| crystal | case | theory | remark | result |
|---|---|---|---|---|
| Cl_ad on NiAl(100) (Al termination) | Cl coverage 1.5 atoms/nm², lowest-energy site | rev-vdW-DF2 | - | lowest of the three vibrational frequencies of Cl (host atoms fixed) 30 cm-1; frequency ν of the second stiffest of the three localized Cl modes with the host held fixed 46 cm-1; Cl vibrational frequency (highest of three modes, frozen lattice) 290 cm-1 |
| an extra Cl atom in amorphous Al60Ti40 | in one cell, at the highest saddle of the easiest endless path, with nearby atoms Ti 2.26, Al 2.29, Ti 2.33, Ti 2.34 Å away | DFT (r2SCAN) | a learned potential made the glass; no mode is imaginary here, as the unstable one also moves the host | lowest of the three Cl vibrational frequencies with host atoms fixed 142 cm-1; median of the three chlorine vibration frequencies in the frozen-host approximation 325 cm-1; Cl vibrational frequency (frozen host, highest of three modes) 341 cm-1 |